## ScZnInO₄ (No. 160), +1.5% biaxial strain in the (0001) plane
PBEsol results
E_strained − E_unstrained: 5.171 meV/atom
avg. in-plane stress (+ = tension): 4.446 GPa

## BiSbTe₃, sheet, -0.75% biaxial strain in its plane
PBE+D3 results
E_strained − E_unstrained: 0.999 meV/atom
mean in-plane 2D stress (positive = tensile): -0.648 N/m

## α-Zr (P63/mmc), +1% uniaxial strain along [0001], other dimensions held
EAM (force field) results
E_strained − E_unstrained: 1.237 meV/atom
axial stress under uniaxial loading (tensile positive): 1.704 GPa

## AsAl₂BN₄ (No. 6), +1.5% biaxial strain in the (001) plane
PET-OMat-S (machine-learned potential) results
E_strained − E_unstrained: 5.200 meV/atom
avg. in-plane stress (+ = tension): 5.640 GPa

## TiSnS₂Se₂, sheet, +3% biaxial strain in its plane
SevenNet-l3i5 (machine-learned potential) results
E_strained − E_unstrained: 14.22 meV/atom
mean in-plane 2D stress (positive = tensile): 1.815 N/m

## ordered Ga₀.₈Al₀.₂P₀.₂As₀.₈ (No. 160), +2% biaxial strain in the (0001) plane
GFN1-xTB (tight binding) results
E_strained − E_unstrained: 6.918 meV/atom
avg. in-plane stress (+ = tension): 2.332 GPa

## rhombohedral LaAlO3 (R-3c), +2% biaxial strain in the (11-20) plane
CHGNet 0.3.0+D3(BJ) (machine-learned potential) results
E_strained − E_unstrained: 8.759 meV/atom
avg. in-plane stress (+ = tension): 6.269 GPa

## ordered Cd₀.₂₅Zn₀.₇₅S (No. 156), -2.4% uniaxial strain along [1-100]
Stillinger-Weber (force field) results
E_strained − E_unstrained: 3.236 meV/atom
axial stress under uniaxial loading (tensile positive): -1.921 GPa

## Pb₃SSe₂ (No. 12), +1.2% biaxial strain in the (001) plane
SevenNet-0 (machine-learned potential) results
E_strained − E_unstrained: 1.306 meV/atom
avg. in-plane stress (+ = tension): 0.595 GPa

## Ba₂ZrSnO₆ (No. 123), +1.5% biaxial strain in the (100) plane
PET-OMAD-S (machine-learned potential) results
E_strained − E_unstrained: 6.264 meV/atom
avg. in-plane stress (+ = tension): 4.521 GPa

## PtNiS₂ (No. 47), -1.5% biaxial strain in the (001) plane
SevenNet-l3i5 (machine-learned potential) results
E_strained − E_unstrained: 2.989 meV/atom
avg. in-plane stress (+ = tension): -1.828 GPa

## ordered Cd₀.₅Hg₀.₅S₀.₅Te₀.₅ (No. 156), -1.2% uniaxial strain along [0001]
AM05 results
E_strained − E_unstrained: 0.798 meV/atom
axial stress under uniaxial loading (tensile positive): -0.715 GPa

## LiHfZr₂ (No. 25), -1.5% uniaxial strain along [001]
MACE-MPA-0 (machine-learned potential) results
E_strained − E_unstrained: 0.679 meV/atom
axial stress under uniaxial loading (tensile positive): -0.639 GPa

## Ni₃Pb₂S₂ (No. 166), +3% biaxial strain in the (0001) plane
r2SCAN results
remark: doubtful
E_strained − E_unstrained: 9.428 meV/atom

## CoFe (Cmm2), +1.5% biaxial strain in the (010) plane
PBEsol results
remark: doubtful
E_strained − E_unstrained: 5.793 meV/atom

## ordered Ge₂Sn₀.₅Si₀.₅N₄ (No. 160), -1% biaxial strain in the (0001) plane
PET-OMat-S+D3(BJ) (machine-learned potential) results
E_strained − E_unstrained: 3.699 meV/atom
avg. in-plane stress (+ = tension): -5.855 GPa

## ZnCr₂O₄ (No. 227), -2.4% biaxial strain in the (001) plane
optB86b-vdW+U results
remark: not the ground state; doubtful: it includes the strain energy of another functional's geometry
E_strained − E_unstrained: 17.21 meV/atom

## delta-MoN (P63mc), -0.5% biaxial strain in the (0001) plane
PET-OMAD-S (machine-learned potential) results
E_strained − E_unstrained: 0.814 meV/atom
avg. in-plane stress (+ = tension): -2.700 GPa

## ordered Hf₀.₂₅Zr₀.₇₅O₂ (No. 115), +0.75% biaxial strain in the (001) plane
PBEsol results
E_strained − E_unstrained: 2.082 meV/atom
avg. in-plane stress (+ = tension): 4.243 GPa

## SrHfMn₂Ga₁₀ (No. 47), -1.2% biaxial strain in the (001) plane
MACE-MPA-0 (machine-learned potential) results
E_strained − E_unstrained: 2.612 meV/atom
avg. in-plane stress (+ = tension): -1.975 GPa

## TiSiO4 (P2), +1.5% shear strain between [100] and [001]
PBEsol results
E_strained − E_unstrained: 0.217 meV/atom
τ_shear: 0.298 GPa

## Al4P3As (Amm2), +2.4% uniaxial strain along [010], other dimensions held
PET-OMAD-S+D3(BJ) (machine-learned potential) results
E_strained − E_unstrained: 5.086 meV/atom
axial stress under uniaxial loading (tensile positive): 3.309 GPa

## ordered HfS₀.₇₅Te₀.₇₅Se₀.₅, sheet, +2% biaxial strain in its plane
PBE results
E_strained − E_unstrained: 6.745 meV/atom
mean in-plane 2D stress (positive = tensile): 1.230 N/m

## MoSiC₂ (No. 115), +2% biaxial strain in the (001) plane
PET-OMAD-S (machine-learned potential) results
E_strained − E_unstrained: 5.764 meV/atom
avg. in-plane stress (+ = tension): 3.933 GPa